DFT results

[SevenNet-0 (machine-learned potential)] GdLaO3 in P3m1, No. 156: bulk modulus B = 117 GPa
[PET-OMAD-S (machine-learned potential)] Pt3PdGe2Si2 in Pm: G_Hill = 59.35 GPa, Young's modulus (Voigt–Reuss–Hill average) = 159.1 GPa, Poisson's ratio (Voigt–Reuss–Hill average) = 0.341, v_L (polycrystal) = 4.522 km s⁻¹, v_t (polycrystal) = 2.224 km s⁻¹, Debye temperature Θ_D from the average sound velocity = 298.5 K
[PBE+U] SrLa3Ni2O8 in Amm2, No. 38: length of lattice vector a = 5.452 Å, unit-cell parameter b = 5.437 Å, lattice parameter c = 12.72 Å
[GFN1-xTB (tight binding)] Mo3ReS5Se3 in Pm, No. 6, +1% uniaxial strain along [010] (remark: doubtful: it relaxed to a cell whose proportions differ from the given one's by over 8%): V/N = 18.6 Å³ per atom
[GGA-PBEsol] Ce2SnO6 in P-3m1: ρ_calc = 7.321 g/cc, average nearest-neighbor distance = 2.248 Å, length of lattice vector a = 3.752 Å, lattice parameter c = 9.210 Å, avg. NN distance at the Sn site (8 neighbors) = 2.236 Å
[LDA] Mg4Bi2Se in P4/mmm, No. 123: ρ_calc = 5.219 g/cc, average nearest-neighbor distance = 2.847 Å, length of lattice vector a = 5.768 Å, lattice parameter c = 5.683 Å, avg. NN distance at the Bi site (6 neighbors) = 2.870 Å
[GGA-PBE] MgO in P63mc, on the lattice of ZnO: G_Hill = 48.75 GPa, Young's modulus (Voigt–Reuss–Hill average) = 127.7 GPa, C11 = 183.3 GPa, C12 = 93.96 GPa, C13 = 62.76 GPa; vs lab value: unstrained MgO (Fm-3m): shear modulus = 128 GPa, Young's modulus = 303.4 GPa (ceramic)
[PET-OMat-S+D3(BJ) (machine-learned potential)] Cs2BiAsO4 in C2, No. 5 (remark: without LO-TO splitting): highest phonon wavenumber at q = 0 (without LO–TO splitting) = 637 cm-1